First-principles data

Task: estimate the PBEsol+SOC result for CaRhSn2 [Cmcm].
Answer: highest phonon energy 26 meV

Q: What does PBEsol+SOC give for Sc3RuPt2Ga3 [P-62m]?
A: The highest phonon energy is 35 meV.

Q: What does PBEsol+SOC give for Sr3Ta4O12 [Im-3]?
A: The highest phonon energy is 110 meV.

Task: estimate the r2SCAN result for Cu2PSe4 [I-42m].
Answer: highest phonon energy 50 meV

Task: estimate the PBEsol+SOC result for Ir2HfAl [I4/mmm].
Answer: highest phonon energy 42 meV

Q: What does PBEsol+SOC give for ThNi2B2C [I4/mmm]?
A: The highest phonon energy is 160 meV.

Task: estimate the r2SCAN result for LuAgSi [P-62m].
Answer: highest phonon energy 38 meV

Task: estimate the r2SCAN result for Ru2B3 [P63/mmc].
Answer: highest phonon energy 94 meV

Task: estimate the r2SCAN result for Ba4Nb3O10 [I4/mmm].
Answer: highest phonon energy 82 meV

Task: estimate the r2SCAN result for YbZn2Sb2 [P-3m1].
Answer: highest phonon energy 22 meV

Task: estimate the r2SCAN result for η-carbide Mo4Ni2C.
Answer: highest phonon energy 83 meV

Q: What does PBEsol+SOC give for full-Heusler Ni2ZrSn?
A: The highest phonon energy is 27 meV.

Q: What does PBEsol+SOC give for BaSc2Sb2O [P4/mmm]?
A: The highest phonon energy is 54 meV.

Task: estimate the r2SCAN result for B1 thorium monocarbide.
Answer: highest phonon energy 62 meV

Task: estimate the PBEsol+SOC result for Sc3P2Te [P63/mmc].
Answer: highest phonon energy 43 meV

Q: What does r2SCAN give for α′-Ag3In [Pm-3m]?
A: The highest phonon energy is 20 meV.

Q: What does PBEsol on HSE06 bands+SOC give for positive charge carriers (holes) in β-gallium selenide?
A: The highest phonon energy is 38 meV.

Q: What does r2SCAN give for Y2Cu2In [P4/mbm]?
A: The highest phonon energy is 24 meV.

Task: estimate the r2SCAN result for ScZnAl2 [P4/mmm].
Answer: highest phonon energy 46 meV

Q: What does PBEsol+SOC give for Ca2Pt3ZnSi4 [P-4m2]?
A: The highest phonon energy is 46 meV.

Task: estimate the r2SCAN result for YCuIn [P-62m].
Answer: highest phonon energy 24 meV

Q: What does r2SCAN give for LaRh2B2C [I4/mmm]?
A: The highest phonon energy is 150 meV.

Q: What does r2SCAN give for Zr4CO [Pnc2]?
A: The highest phonon energy is 74 meV.

Q: What does PBEsol+SOC give for RhPtSb2 [P-3m1]?
A: The highest phonon energy is 28 meV.